Si2H6 adsorbed on Ru(0001) precovered with 2.5 acac per nm², 1.59 nm² cell, acac: acetylacetonate by rev-vdW-DF2 (remark: an adsorbate has partly split; an adsorbed state may be short-lived; it may split as it lands) => sum of net atomic Bader charges over the adsorbate 0.45 e, change in surface work function after adsorption -0.10 eV, ω_max of the adsorbate (harmonic) 2107 1/cm
F on O's site in amorphous In-Ga-Zn oxide (In:Ga:Zn = 4:2:3), at an O site originally bonded to Ga at 1.80 Å, Zn at 1.89 Å, In at 2.14 Å, Fermi level at the conduction band minimum, against ½F2 and ½O2 by DD-PBE0 (remark: a learned potential made the glass; not checked against measurements; one site in one model) => formation energy in charge state +1 -0.27 eV
F_O in low-density a-InGaZnO₄ (4.75 g/cm³), Fermi level at the CB minimum, reservoirs ½F₂ and ½O₂ by HSE06 (remark: a learned potential made the glass; not checked against measurements) => standard deviation of the formation energy over sites, charge state +1 0.28 eV
amorphous SiO2 with 4.1 OH per nm², reaction Mo(PhEt)2 → Mo(PhEt)* + PhEt (Mo(PhEt)2 = bis(ethylbenzene)molybdenum), 1.45 nm² cell, gas at 10 Pa by transition-state theory on rev-vdW-DF2//r2SCAN+rVV10 (remark: this method missed its lab check on sticking probabilities; a lower path may exist; from a constrained structure, not a true saddle; one patch of a glass that a learned potential made; the slab has a lower form; with estimated vibrations) => log10 of the site-normalised net rate (s⁻¹) at 150 °C, parallel reactions not considered -18.1, log10 of the site-normalised net rate (s⁻¹) at 250 °C, parallel reactions not considered -14.8, log10 of the site-normalised net rate (s⁻¹) at 350 °C, parallel reactions not considered -12.7, log10 of the site-normalised net rate (s⁻¹) at 450 °C, parallel reactions not considered -11.2
clean (110)-oriented GaAs surface, O atom (bonded to 3 Ga of the surface) of reacted O3 (split into O2 (on As and Ga) and O (on Ga)), at a coverage of 0.74/nm² by r2SCAN+rVV10 (remark: other products may be lower) => shortest O–Ga bond length to the surface 1.91 Å, longest adsorbate–surface O–Ga bond 2.03 Å, height above the topmost non-hydrogen atom of the adsorbate-free surface -0.9 Å
defect complex of an oxygen vacancy and an added hydrogen atom near the a-SiO₂/a-InGaZnO₄ heterointerface, z = 5.6 Å into amorphous SiO₂, with z = 0 at interface 1 by HSE06 (remark: one site in one model; the passivant doesn't stay bonded at the defect; its depth differs with its charge) => total spin magnetic moment (q = +2) 1 μB, length of the shortest bond formed by the H atom, with O, charge state +2 0.991 Å, atomic charge of H in the intrinsic atomic orbital basis, charge state +2 0.41 e, highest Hirshfeld atomic spin density, on Si, q = +2 0.71 μB
gaseous Rh(Me-amd)(CO), name: carbonyl(N,N'-dimethylacetamidinato)rhodium by ωB97M-V//ωB97X-D3(BJ) => Rh 4d contribution to the orbital occupied by the extra electron at the optimized anion geometry 46 %, Rh 5s contribution to the orbital occupied by the extra electron at the optimized anion geometry 32 %, N 2p contribution to the orbital occupied by the extra electron at the optimized anion geometry 6 %, C 2p contribution to the orbital occupied by the extra electron at the optimized anion geometry 5 %, RMS radius of the excess-electron orbital in the relaxed anion 1.8 Å
monoclinic HfO2 in P21/c, Al on Hf's site, charge +1, spin 1, about C1 symmetry, nucleus: Hf with 7 O at 2.01 to 2.29 Å, 4.08 Å from the atom with the most spin by HSE06 (remark: a lower, rearranged state exists; the isotropic part lacks core polarization) => Hf-177 isotropic HFCC -10.1 MHz, dipolar ¹⁷⁷Hf hyperfine coupling constant T (A∥ = a_iso + 2T) 0.31 MHz
gas-phase abstraction Rh(EtCp)(chd) + H → Rh(cyclo[C(CH2CH2)CHCHCHCH])(chd) + H2, chd: 1,3-cyclohexadiene by ωB97X-D3(BJ) => partial atomic charge (Hirshfeld) on Rh in product 1 0.33 e, new H-H bond length (product 2) 0.76 Å, bond order (Mayer) of the H-H bond created in the second product 1.00
Cl/Si(111), reaction GeH4(g) + Cl* → GeH3* + HCl(g) (exchange with a surface group; the two bonds swap partners) at a surface Si atom, cell area 1.15 nm² by r2SCAN+rVV10 (remark: not checked against measurements) => barrier height ΔE‡ referenced to the adsorbed reactant state 3.22 eV, ETS relative to the separated reactants 3.08 eV, reverse barrier from the adsorbed products 2.74 eV, overall kinetic barrier (largest E_later − E_earlier over all pairs of states, counting desorption) 3.22 eV
dissociation of adsorbed CHOH to adsorbed HCO and H on Sc/Si-terminated ScSi(010) (unit cell with c < a < b) by harmonic transition-state theory on rev-vdW-DF2 (remark: this method missed its lab check on barriers; the program warned about an electronic state) => log10 of the forward rate constant in s⁻¹ at 200 °C 9.1, log10 of the forward rate constant in s⁻¹ at 300 °C 9.9, log10 of the forward rate constant in s⁻¹ at 400 °C 10.4, log10 of the reverse rate constant in s⁻¹ at 300 °C, per site at unit coverages -3.3
Si segregant at the Ti-terminated Rh(111)/TiN(111) coincidence interface, interfacial solute density of one atom per 1.00 nm², 16:13 surface cells in coincidence at 13.9°, TiN side strained by -0.4% and -0.4% by r2SCAN (remark: this method missed its lab check; an idealized interface, with no sites tried inside the TiN; the conductor would break within itself first) => ΔW_sep per solute atom (Rice-Wang), solute on the Rh fracture surface, negative for embrittlement -0.64 eV, solute-induced change in work of separation, with the solute on the Rh side after fracture -0.10 J/m2
beta-silicon nitride, complex of the H interstitial and a vacancy on the N sublattice, charge -1, spin 1/2, on the N site with 3 Si at a mean 1.74 Å, about C1 symmetry, nucleus: Si with 4 N at 1.73 to 1.74 Å, 3.08 Å from the atom with the most spin by HSE06 (remark: this charge is never the stable one; the isotropic part lacks core polarization) => A_iso(²⁹Si) -48.8 MHz, anisotropic part b of the silicon-29 hyperfine interaction (where A∥ = a + 2b) -2.94 MHz
tetragonal (P42/nmc) Hf0.5Zr0.5O2, clamped to the polar phase's (001) plane at -1% biaxial strain, in its own lowest orientation, one quasi-random Hf16Zr16O64 cell by r2SCAN+rVV10 => density ρ 8.406 g/cc, effective polar phonon frequency 196 1/cm
(111) face of TiN with a full O adlayer, one-third H-capped, occupying the positions of the missing next N layer, adsorbed product of the step O-H* + Hf(NMe2)4 → O-Hf(NMe2)3* + HNMe2, at a coverage of 1.08/nm² by r2SCAN on r2SCAN+rVV10 geometries (remark: an idealized termination; the product may have lower forms) => WF after adsorption 3.35 eV
molybdenum in Im3̄m, B atoms dispersed at random in the lattice interstices, 3.0 defects per 100 lattice sites by PBEsol => minimum interatomic distance r_min for B-B pairs 2.82 Å, shortest B–Mo distance 1.99 Å, minimum interatomic distance r_min for Mo-Mo pairs 2.43 Å
gaseous YCl3, name: yttrium trichloride by ωB97X-D3(BJ) => ZPE 0.083 eV
A-type lanthanum oxide, complex of a vacancy on the O sublattice and a vacancy on the O sublattice, charge -2, spin 1, on the O site with 6 La at a mean 2.73 Å and the O site with 4 La at a mean 2.39 Å, about Cs symmetry, nucleus: La with 6 O at 2.34 to 2.73 Å, 6.73 Å from the atom with the most spin, mean of 2 alike by r2SCAN on HSE06 geometries => integrated spin magnetization in the atom's Voronoi volume 0.007 electrons
tantalum tetratelluride in P4/mcc, cell and coordinates from the r²SCAN meta-GGA by LAK + Boltzmann transport with a constant relaxation time (remark: the same calculation in r2SCAN missed its lab check on Hall coefficients for a constant mean free path; without dispersion, so weakly bound layers or chains may lie too far apart; so anisotropic that a polycrystal's value can lie far from the mean) => normal Hall coefficient at 295 K (low field along a, negative for n-type conduction) -6.40 ×10⁻¹⁰ m³/C, RH (ordinary, B → 0, B ∥ c, T = 295 K, negative if electron-like) -33.2 ×10⁻¹⁰ m³/C, orientationally averaged weak-field ordinary Hall coefficient at 295 K -15.3 ×10⁻¹⁰ m³/C
the gas-phase ion-pair formation e⁻ + AcOMe → CH3C(O)OCH2⁺ + H⁻ + e⁻, parent molecule: methyl acetate by ωB97M-V//ωB97X-D3(BJ) (remark: not checked against measurements) => thermodynamic threshold (T = 0 K) 10.56 eV
the reaction SiI3N(CH3)2* → N(CH3)2* + SiI3* on Si-terminated C49-TiSi2(021) (axes a < c < b) by harmonic transition-state theory on RPBE//rev-vdW-DF2 (remark: only an estimate, as no saddle converged) => log10 of the reaction probability per incident gas molecule at 300 °C -23.2
silicon carbide in P6₃mc, interstitial H atom at the (4,4) 4SSF on (0001), 4H polytype, Zhdanov stacking sequence running towards the silicon face, in the +1 charge state by PBEsol on rescaled r2SCAN geometries (VASP) (remark: not checked against measurements; a relaxation didn't converge; uncertain by about 0.01 eV from the potential step across the fault) => ΔE_seg (most stable site in or adjacent to the polar fault vs. the side where the guest is lower in energy, < 0 if bound) 0.067 eV
fcc Cu(001) / Si-terminated C11b MoSi2(001) junction, stacking from bottom to top, 8:5 coincidence cell, strain ≤ 0.1%, close-packed rows rotated by 18° from one crystal to the next by r2SCAN + Landauer transport (remark: this method missed its lab check on sharp joins of pure metals; an idealized interface; sensitive to the cell, as the crystal has few channels; it has moments that may be an artifact) => Sharvin-corrected specific resistance 37.2 fΩ m², average probability that an electron coming from the lower Cu is reflected 97.8 %, ⟨R⟩ from the top MoSi₂ side 80.4 %, Landauer G/A 0.02395 ×10¹⁵ S/m²
Ca(O₂CH)₂⁻(g) → Ca(O₂CH)(g) + O₂CH⁻(g) by ωB97M-V//ωB97X-D3(BJ) (remark: not checked against measurements) => dissociation energy at 0 K 2.52 eV